Au₅GeZn₄ (P4/mmm), neutral Au-on-Zn antisite defect (next to 8 Au, 1 Ge and 5 Zn), 40-atom cell, from the pure elements
functional: r²SCAN
defect formation enthalpy ΔHf: 0.33 eV